1. monoclinic Ca₅SnSe₆ (C2/m, #12): r²SCAN+rVV10 rms displacement along one axis at 298 K (Ca) 0.100 Å, rms displacement along one axis at 298 K (Sn) 0.110 Å, rms displacement along one axis at 298 K (Se) 0.096 Å
2. rhombohedral KBOC (K₃B₆O₁₀Cl) (R3m, #160): DFT-r2SCAN rms displacement along one axis at 298 K (K) 0.132 Å, rms displacement along one axis at 298 K (B) 0.082 Å, rms displacement along one axis at 298 K (O) 0.098 Å, rms displacement along one axis at 298 K (Cl) 0.159 Å
3. MgCdSn2As4 (I-4): r²SCAN+rVV10 rms displacement along one axis at 298 K (Mg) 0.125 Å, rms displacement along one axis at 298 K (Cd) 0.133 Å, rms displacement along one axis at 298 K (Sn) 0.106 Å, rms displacement along one axis at 298 K (As) 0.109 Å
4. half-Heusler TiPtGe: DFT-r2SCAN rms displacement along one axis at 298 K (Ti) 0.064 Å, rms displacement along one axis at 298 K (Pt) 0.063 Å, rms displacement along one axis at 298 K (Ge) 0.068 Å
5. cubic Ta₄Ni₂N (Fd-3m, #227): DFT-r2SCAN rms displacement along one axis at 298 K (Ta) 0.055 Å, rms displacement along one axis at 298 K (Ni) 0.067 Å, rms displacement along one axis at 298 K (N) 0.059 Å
6. tetragonal SnRuSbO₆ (P4₂nm, #102): DFT-r2SCAN rms displacement along one axis at 298 K (Sn) 0.053 Å, rms displacement along one axis at 298 K (Ru) 0.048 Å, rms displacement along one axis at 298 K (Sb) 0.050 Å, rms displacement along one axis at 298 K (O) 0.073 Å
7. trigonal Th₂PON (P3m1, #156): DFT-r2SCAN rms displacement along one axis at 298 K (Th) 0.059 Å, rms displacement along one axis at 298 K (P) 0.072 Å, rms displacement along one axis at 298 K (O) 0.078 Å, rms displacement along one axis at 298 K (N) 0.076 Å
8. B-tantalum pentoxide: DFT-r2SCAN rms displacement along one axis at 298 K (Ta) 0.059 Å, rms displacement along one axis at 298 K (O) 0.077 Å
9. orthorhombic VAu₂ (Immm, #71): DFT-r2SCAN rms displacement along one axis at 298 K (V) 0.080 Å, rms displacement along one axis at 298 K (Au) 0.082 Å
10. orthorhombic AgCrZrS₄ (Imma, #74): DFT-r2SCAN rms displacement along one axis at 298 K (Ag) 0.124 Å, rms displacement along one axis at 298 K (Cr) 0.087 Å, rms displacement along one axis at 298 K (Zr) 0.122 Å, rms displacement along one axis at 298 K (S) 0.098 Å
11. α-zinc orthovanadate: DFT-r2SCAN rms displacement along one axis at 298 K (Zn) 0.085 Å, rms displacement along one axis at 298 K (V) 0.067 Å, rms displacement along one axis at 298 K (O) 0.086 Å
12. rhombohedral K₂BaCr₂O₈ (R-3m, #166): DFT-r2SCAN rms displacement along one axis at 298 K (K) 0.130 Å, rms displacement along one axis at 298 K (Ba) 0.178 Å, rms displacement along one axis at 298 K (Cr) 0.103 Å, rms displacement along one axis at 298 K (O) 0.158 Å